DFT results

With r²SCAN+rVV10, we obtain for an isolated slab with 12 metal-atom layers built from bulk antipolar Pbca ZrO₂ in the (011) orientation (indexed on a 10.1 × 5.3 × 5.1 Å cell, bare) (remark: not checked against measurements) an average bond length in cation layer 1 from the surface (averaged over both surfaces) of 2.048 Å, an average bond length in cation layer 2 from the surface (averaged over both surfaces) of 2.146 Å, an average bond length in cation layer 3 from the surface (averaged over both surfaces) of 2.155 Å, an average bond length in cation layer 4 from the surface (averaged over both surfaces) of 2.152 Å, an average bond length in cation layer 5 from the surface (averaged over both surfaces) of 2.151 Å and an average bond length in cation layer 6 from the surface (averaged over both surfaces) of 2.151 Å.

With r²SCAN+rVV10, we obtain for a free-standing (001) slab of polar orthorhombic (Pca21) Hf₀.₅Zr₀.₅O₂ with 6 cation layers (polar axis c, Hf and Zr in alternate planes, at +3% biaxial strain, with 1 × (OH⁻ added on the positive face and H⁺ added on the negative face) per 28 Å² cell) (remark: not checked against measurements) a mean bond length in cation plane 1 from the P+ surface of 2.096 Å, a mean bond length in cation plane 2 from the P+ surface of 2.170 Å, a mean bond length in cation plane 3 from the P+ surface of 2.163 Å, a mean bond length in cation plane 4 from the P+ surface of 2.160 Å, a mean bond length in cation plane 5 from the P+ surface of 2.135 Å and a mean bond length in cation plane 6 from the P+ surface of 2.113 Å.

With r²SCAN+rVV10, we obtain for an isolated slab with 6 metal-atom layers built from bulk antipolar Pbca HfO₂ in the (010) orientation (indexed on a 10.0 × 5.2 × 5.0 Å cell, in-plane lattice relaxed, with areas as cut, bare) (remark: not checked against measurements) an average bond length in cation layer 1 from the surface (averaged over both surfaces) of 2.051 Å, an average bond length in cation layer 2 from the surface (averaged over both surfaces) of 2.131 Å and an average bond length in cation layer 3 from the surface (averaged over both surfaces) of 2.139 Å.